{"compound": "W2Mo2S7Te", "space_group": "P3m1, No. 156", "method": "GFN1-xTB (tight binding)", "lowest optical phonon at the zone centre (negative if imaginary) [cm⁻¹]": 15.57}
{"compound": "InAlO3", "space_group": "P6_3/mmc, No. 194", "system": "+2% (0001) biaxial strain", "method": "DFT-PBEsol", "strain normal to the (0001) plane [%]": -1.773}
{"compound": "Nb3Co2Ni2Si5", "space_group": "Pmm2", "method": "AM05", "density of states within about 0.4 eV of the Fermi level [states/eV per atom]": 0.424}
{"compound": "Ti2CN", "space_group": "R-3m, No. 166", "system": "under an applied pressure of 2.5 GPa", "method": "r2SCAN+rVV10", "density of states within about 0.2 eV of the Fermi level [states/eV per atom]": 0.314, "mean Fermi velocity [10⁵ m/s]": 6.332}
{"compound": "rock-salt BaTe", "system": "uniaxially strained by +2.4% along [001]", "method": "PBEsol0", "calculated band gap [eV]": 2.76}
{"compound": "ZrTaCu2", "space_group": "P4mm, No. 99", "system": "under an applied pressure of 4 GPa", "method": "revPBE", "density of states within about 0.4 eV of the Fermi level [states/eV per atom]": 0.899}
{"compound": "GeSi2O6", "space_group": "C222, No. 21", "system": "under biaxial strain of +3% in the (001) plane, other dimensions fixed", "method": "DFT-PBE", "remark": "doubtful", "hole mass (harmonic mean over directions) [m_e]": 2.781}
{"compound": "ZrSiC2", "space_group": "P6_3mc, No. 186", "method": "DFT-r2SCAN", "remark": "doubtful: it includes the strain energy of another functional's geometry", "formation energy [eV/atom]": -0.11}
{"compound": "double perovskite Sr2MgWO6", "space_group": "I4/m, No. 87", "system": "-3% (001) biaxial strain", "method": "DFT-PBE", "strain normal to the (001) plane [%]": 2.684}
{"compound": "Sr2AlNbO6", "space_group": "P4/mmm, No. 123", "system": "keeping the Sr2ScNbO6 lattice", "method": "DFT (LDA)", "mean electron effective mass [m_e]": 0.40}
{"compound": "Mo4S3Se5", "space_group": "P3m1, No. 156", "system": "-0.8% (0001) biaxial strain", "method": "PBE+D3(BJ)", "volume [Å³/atom]": 18.5}
{"compound": "TaNb4N5", "space_group": "C2/m, No. 12", "method": "PET-OMat-S (machine-learned potential)", "lowest optical phonon at the zone centre (negative if imaginary) [cm⁻¹]": -59.87}
{"compound": "TiTaMo4", "space_group": "Amm2, No. 38", "method": "EAM (force field)", "remark": "without LO-TO splitting", "highest zone-center phonon frequency [cm-1]": 293}
{"compound": "TaVCN", "space_group": "P3m1, No. 156", "method": "PET-OMat-S (machine-learned potential)", "shear modulus (Hill average) [GPa]": 185.1, "Young's modulus (Hill average) [GPa]": 464.0, "elastic constant C11 [GPa]": 572.1, "elastic constant C12 [GPa]": 178.9, "elastic constant C13 [GPa]": 150.1, "elastic constant C33 [GPa]": 734.1}
{"compound": "SnTi2O6", "space_group": "C2, No. 5", "system": "+1.5% (001) biaxial strain", "method": "DFT-PBEsol", "energy relative to the unstrained cell [meV/atom]": 0.536, "mean in-plane stress, positive in tension [GPa]": 0.307}
{"compound": "W2ReS6O3", "space_group": "Cmmm, No. 65", "method": "PET-OMat-S (machine-learned potential)", "shear modulus (Hill average) [GPa]": 57.94, "Young's modulus (Hill average) [GPa]": 143.7, "Poisson's ratio (Hill average)": 0.240, "longitudinal speed of sound in a polycrystal [km/s]": 5.930, "transverse speed of sound in a polycrystal [km/s]": 3.469, "elastic Debye temperature [K]": 403.7}